DFT results

compound, symmetry, theory, remark, result
BiS2Sb3Te4, "R3m, No. 160", TASK, -, harmonic average of the effective mass of holes over crystal directions 0.240 m0
C2CaN2SSe, "P-1, No. 2", r2SCAN, doubtful: it relaxed to a cell whose proportions differ from the given one's by over 8%, "harmonic average of the effective mass of holes over crystal directions 1.710 m0; highest Γ-point phonon frequency of the simulation cell 2080 1/cm; E_mix (ref. CaC2N2S2 and CaC2N2Se2, both C2/c) 2.388 meV/atom"